Relaxed structures from a DFT study of an ordered monolayer of the carboxylic acid C12H24O2 (R-COOH → RCOO* + H*, R = undecyl, H* on a surface anion) on bare Cu2O(111)

They can include metastable forms, forms that only their symmetry keeps from distorting, and reference structures, such as a clean host or a free molecule. Many lattices were held, and may come from another functional. Learned potentials proposed many of the starting structures, and made any amorphous part.

A slab (36 C, 32 Cu, 72 H and 22 O atoms), relaxed in rev-vdW-DF2 with the first 24 atoms held:
162
Lattice="0 10.3618 0 -5.9824 0 0 0 0 42" pbc="T T F"
O -2.482 1.739 1
O -5.474 6.92 1
Cu -1.04 2.603 1.627
Cu -4.031 7.784 1.627
Cu -2.604 0.077 1.687
Cu -3.858 2.662 1.716
Cu -5.595 5.258 1.687
Cu -0.867 7.843 1.716
O -5.477 3.472 2.111
O -2.486 8.653 2.111
Cu -2.011 4.684 2.224
Cu -5.002 9.865 2.224
O -0.15 0.395 3.472
O -3.141 5.576 3.472
Cu -5.933 3.676 3.914
Cu -2.941 8.857 3.914
Cu -4.649 1.229 4.211
Cu -1.657 1.218 4.158
Cu -4.649 6.399 4.158
Cu -1.658 6.41 4.211
Cu -3.211 3.872 4.253
Cu -0.219 9.053 4.253
O -3.14 2.11 4.836
O -0.149 7.291 4.836
O -0.242 3.844 5.781
O -3.209 8.976 5.794
Cu -4.719 4.685 6.54
Cu -4.698 9.84 6.542
Cu -1.722 9.863 6.541
Cu -0.2 2.123 6.551
Cu -1.729 4.698 6.575
Cu -3.249 7.277 6.606
Cu -3.083 2.029 6.661
Cu -0.317 7.318 6.662
O -0.208 0.374 7.252
O -3.24 5.54 7.338
O -3.04 1.968 8.491
O -0.462 7.348 8.497
Cu -4.595 2.892 8.805
Cu -0.305 5.537 8.782
Cu -4.814 8.156 8.883
Cu -1.546 2.89 9.046
Cu -3.256 0.246 9.061
Cu -0.107 0.252 9.119
Cu -3.498 5.613 9.204
Cu -1.989 8.119 9.157
O -0.033 3.851 9.518
O -3.452 8.97 9.906
H -5.723 4.048 10.522
H -3.906 9.057 10.884
O -0.368 10.317 10.939
O -3.667 5.831 11.065
O -2.377 2.933 11.364
O -5.273 4.398 11.787
C -5.935 9.504 11.846
C -4.404 5.319 11.974
O -4.738 9.101 12.002
H -1.998 9.307 12.436
C -2.154 2.555 12.514
H -0.373 3.337 12.594
H -0.998 7.858 12.675
C -1.012 8.962 12.782
H -4.165 2.065 12.933
O -0.979 2.748 13.139
H -3.021 0.767 13.273
H -4.24 6.969 13.304
C -3.178 1.858 13.377
C -4.254 5.867 13.384
H -3.251 5.573 13.751
H -0.357 5.626 13.865
H -5.335 4.261 14.333
C -5.36 5.363 14.311
C -0.813 9.33 14.256
H -0.798 0.069 14.361
H -5.81 8.967 14.602
H -2.91 9.042 14.682
C -3.131 2.262 14.856
H -3.156 3.366 14.937
H -1.906 7.633 15.027
C -1.933 8.738 15.11
H -5.248 1.98 15.204
H -2.166 1.952 15.296
H -4.261 0.566 15.586
C -4.287 1.671 15.66
C -5.331 5.856 15.755
H -5.376 6.961 15.796
H -1.471 5.565 16.05
H -4.375 5.567 16.236
H -0.489 4.148 16.427
C -0.522 5.251 16.533
C -1.887 9.138 16.583
H -1.905 10.241 16.668
H -4.004 8.862 16.91
H -0.926 8.813 17.029
C -4.267 2.082 17.132
H -4.275 3.188 17.208
H -3.027 7.439 17.283
C -3.05 8.543 17.377
H -0.409 1.844 17.458
H -3.314 1.755 17.596
H -5.437 0.404 17.831
C -5.441 1.508 17.923
C -0.576 5.609 18.016
H -0.617 6.708 18.136
H -2.706 5.296 18.236
H -5.619 5.284 18.507
H -1.727 3.87 18.597
C -1.768 4.97 18.729
C -3.068 8.922 18.856
H -3.095 10.024 18.958
H -5.195 8.642 19.122
H -2.122 8.595 19.333
C -5.443 1.89 19.402
H -5.456 2.993 19.501
H -4.228 7.209 19.483
C -4.253 8.309 19.602
H -1.587 1.631 19.704
H -4.494 1.556 19.868
H -0.626 0.191 20.059
C -0.639 1.293 20.17
C -1.842 5.299 20.219
H -3.974 4.998 20.434
H -1.881 6.398 20.354
H -0.906 4.968 20.712
H -3.004 3.561 20.774
C -3.038 4.658 20.922
C -4.297 8.656 21.09
H -4.325 9.756 21.213
H -0.446 8.374 21.335
H -3.357 8.321 21.571
C -0.65 1.653 21.654
H -5.466 6.932 21.678
H -0.659 2.755 21.764
C -5.489 8.031 21.815
H -2.779 1.41 21.964
H -5.687 1.31 22.119
H -1.83 10.319 22.3
C -1.831 1.058 22.42
C -3.108 4.967 22.417
H -5.24 4.698 22.638
H -3.139 6.064 22.567
H -4.294 3.235 22.917
H -2.175 4.622 22.905
C -4.31 4.324 23.108
C -5.539 8.355 23.307
H -5.556 9.453 23.441
H -1.706 8.086 23.564
H -4.604 8.007 23.786
C -1.827 1.406 23.909
H -0.748 6.631 23.919
H -1.803 2.506 24.025
C -0.761 7.73 24.01
H -3.976 1.213 24.24
H -0.89 1.033 24.366
C -4.355 4.58 24.614
H -3.052 10.094 24.584
C -3.028 0.832 24.659
H -4.391 5.66 24.833
H -5.238 4.114 25.077
H -3.46 4.17 25.112
H -0.783 7.979 25.083
H -3.007 1.095 25.728
